First-principles data

When a Ni-on-Zr substitution in monoclinic ZrO2 [P21/c] (charge 0, spin 1, about C1 symmetry, nucleus: Zr with 7 O at 2.05 to 2.28 Å, 3.87 Å from the atom with the most spin) is calculated with r2SCAN on HSE06 geometries (remark: not checked against measurements; a lower, rearranged state exists), the CQ(⁹¹Zr) is -33.8 MHz.